Compound	System	Theory	Remark	Surface excess energy per unit area, averaged over the top and bottom surfaces and referenced to the crystal and free HF and H2O at 0 K [J/m^2]	Total energy referenced to the monoclinic (P21/c) bulk crystal and isolated HF and H2O at T = 0 K [meV per cation]	Reaction energy per pair of surface charges added to the bare film, consuming HF and releasing H2O (negative = favorable) [eV]
unsupported 5-cation-layer (111) slab cleaved from ferroelectric o-HfO2 (Pca21)	polarization along c, 2 F⁻ adsorbed on the positive surface and 2 O replaced by F on the negative surface per 45 Å² cell	r2SCAN+rVV10	not checked against measurements; includes the effect of the field from its faces' net charge	0.646	225.8	-3.132